{"compound": "melilite-type Sr2ZnGe2OS6", "method": "r2SCANh", "ΔEf [eV per atom]": -1.48}
{"compound": "EuOs4Si4", "space_group": "I4/mmm, #139", "method": "r²SCAN", "ΔEf [eV per atom]": -0.48}
{"compound": "Ti2W2N3", "space_group": "R-3m, #166", "method": "r²SCAN", "ΔEf [eV per atom]": -1.18}
{"compound": "Sr2GaNbO6", "space_group": "I4/m", "method": "HSE", "ΔEf [eV per atom]": -2.79}
{"compound": "LiV2F7", "space_group": "C222_1, #20", "method": "r2SCAN+rVV10", "ΔEf [eV per atom]": -3.29}
{"compound": "Pb2(SeO4)F2", "space_group": "C2/c", "method": "r²SCAN", "ΔEf [eV per atom]": -1.55}
{"compound": "scheelite-type CsTcO4", "space_group": "I41/a", "method": "r2SCANh", "ΔEf [eV per atom]": -1.81}
{"compound": "Cd3TeO6", "space_group": "P21/c", "method": "r²SCAN", "ΔEf [eV per atom]": -1.31}
{"compound": "SrPbO2", "space_group": "R-3m, #166", "method": "HSE", "ΔEf [eV per atom]": -1.78}
{"compound": "Ga(IO3)3", "space_group": "P6_3, #173", "method": "r2SCAN+rVV10", "ΔEf [eV per atom]": -0.69}
{"compound": "Heusler Fe2VGe", "method": "r²SCAN", "ΔEf [eV per atom]": -0.14}
{"compound": "Li2VBr2Cl2", "space_group": "Cmmm, #65", "method": "r²SCAN", "ΔEf [eV per atom]": -1.73}
{"compound": "MnClF", "space_group": "P2_1/c, #14", "method": "r2SCAN+U", "ΔEf [eV per atom]": -2.26}
{"compound": "Ag3VSe4", "space_group": "P-43m, #215", "method": "GGA-PBE", "ΔEf [eV per atom]": -0.35}
{"compound": "NbMo2N2", "space_group": "P63/mmc", "system": "no spin", "method": "r²SCAN", "ΔEf [eV per atom]": -0.69}
{"compound": "Na2HfSe3", "space_group": "C2/m, #12", "method": "HSE", "ΔEf [eV per atom]": -1.47}